DFT-r2SCAN predicts that Ag14SnGe (Amm2) has a states at the Fermi level per eV per atom of its element (Ag 4d) of 0.038, a states at the Fermi level per eV per atom of its element (Sn 5s) of 0.095, a states at the Fermi level per eV per atom of its element (Sn 5p) of 0.45, a states at the Fermi level per eV per atom of its element (Ge 4s) of 0.087 and a states at the Fermi level per eV per atom of its element (Ge 4p) of 0.46.

r2SCAN shifted to the HSE06 gap gives RbNiIO6 (P312) a refractive index at long wavelengths of 2.03, an electronic permittivity of 4.14, a refractive index at 589 nm of 2.16, a birefringence at long wavelengths of 0.259, a birefringence at 589 nm of 0.340 and a Abbe number of 10.

r2SCAN+rVV10 predicts that C7H7BrN2O (P2_1) has an energy above hull of 225 meV/atom, a cohesive energy of 4.88 eV/atom and a density of 1.91 g/cm³.

DFT-HSE06 gives CsGaH2 (Pnma) a computed band gap of 1.95 eV.

DFT-r2SCAN predicts that Hf4GeC2As (P-6m2) (remark: metallic, and in good metals electrons carry most of the heat) has a bulk over shear modulus of 1.57, a longitudinal sound speed of 5.22 km/s, a transverse sound speed of 3.06 km/s, a mean sound speed of 3.39 km/s, a Debye temperature of 402 K and a minimum lattice thermal conductivity of 1.0 W/(m K).

DFT-r2SCAN gives NiRh2Sn4 (C2/m) a nearest neighbours (Ni–Sn) of 2.62 Å and a nearest neighbours (Rh–Sn) of 2.63 Å.

DFT-r2SCAN predicts that Zr2Rh4In3 (C2/m) has a nearest neighbours (Zr–Rh) of 2.76 Å and a nearest neighbours (Rh–In) of 2.78 Å.

DFT-r2SCAN gives Y5Ru2Sb (I4/mcm) a states at the Fermi level of 0.82 per eV per atom.

r2SCAN+rVV10 shifted to the HSE06 gap predicts that C10H6Cl3NO2S (P-1) has a refractive index at 589 nm (at 33° from b) of 1.67, a refractive index at 589 nm (at 33° from a) of 2.25 and a refractive index at 589 nm (at 16° from c) of 3.45.

DFT-r2SCAN predicts that Lu2O2(CO3) (Fmm2) has a hole mass (along c) of 0.64 m_e and a hole mass (along a) of 5.5 m_e.

r2SCAN+rVV10 gives Ca2ZnSb (Amm2) an interband ε2 (0.5 eV) of 3.7, an interband ε2 (0.75 eV) of 2.9, an interband ε2 (1 eV) of 3.5, an interband ε2 (1.25 eV) of 5.5, an interband ε2 (1.5 eV) of 6.8 and an interband ε2 (2 eV) of 20.

DFT-HSE06 gives Pd3Te2Se2 (C2/m) a computed band gap with spin-orbit coupling of 0.00 eV.

DFT-r2SCAN predicts that Ti2VS4 (C2/m) has a bulk over shear modulus of 1.34, a longitudinal sound speed of 6.51 km/s, a transverse sound speed of 3.98 km/s, a mean sound speed of 4.39 km/s, a Debye temperature of 508 K and a minimum lattice thermal conductivity of 1.2 W/(m K).

r2SCAN+U+rVV10 predicts that InSnVF6 (P1) has a formation energy of -2.59 eV/atom.

DFT-r2SCAN gives VRu2Rh5 (Fmm2) a quadrupole coupling size (Ru) of 20.6 MHz and a highest NQR line (Ru) of 6.18 MHz.

DFT-r2SCAN predicts that ScZnAl (P-6m2) has an interband ε2 (0.5 eV) of 12, an interband ε2 (0.75 eV) of 34, an interband ε2 (1 eV) of 26, an interband ε2 (1.25 eV) of 23, an interband ε2 (1.5 eV) of 22 and an interband ε2 (2 eV) of 13.

DFT-r2SCAN gives Nb2CoSi2 (Immm) an absorption of a small sphere in water (400 to 700 nm) of 13 μm²/μm³ and an absorption of a small sphere in water (700 to 1350 nm) of 4.7 μm²/μm³.

DFT-r2SCAN gives NiRhIrPd (P4mm) a field gradient Vzz (Ni) of 2.13 ×10²¹ V/m², a field gradient's asymmetry (Ni) of 0.00, a quadrupole coupling size (Ni) of 8.36 MHz, a highest NQR line (Ni) of 4.18 MHz, a field gradient Vzz (Rh) of -1.50 ×10²¹ V/m² and a field gradient's asymmetry (Rh) of 0.00.

DFT-r2SCAN gives La3Au2N (Cmcm) a colour CIELAB (L*) of 72, a colour CIELAB (a*) of 1, a colour CIELAB (b*) of 26 and a colour CIELAB (C*) of 26.

DFT-r2SCAN predicts that BaMgAgAs2 (I-4m2) has a reflectance (450 nm) of 35 %, a reflectance (550 nm) of 34 %, a reflectance (633 nm) of 31 % and a reflectance (650 nm) of 30 %.

DFT-r2SCAN gives Cu2Au3In (Cmmm) a computed band gap with spin-orbit coupling of 0.00 eV.

DFT-r2SCAN predicts that Ca2AgAl (P4/mmm) has an absorption of a small sphere in water (400 to 700 nm) of 30 μm²/μm³ and an absorption of a small sphere in water (700 to 1350 nm) of 8.9 μm²/μm³.

DFT-r2SCAN gives KLiAgPS4 (I-4) an electron density of states mass of 0.79 m_e, an effective density of conduction states at 300 K of 1.8e+19 per cm³, a distance to the next conduction band of 1.38 eV, a hole mass of 1.0 m_e, a hole density of states mass of 0.94 m_e and an effective density of valence states at 300 K of 2.3e+19 per cm³.

r2SCAN+rVV10 gives YSc2Sb (Cmcm) a volume of 25.4 Å³/atom.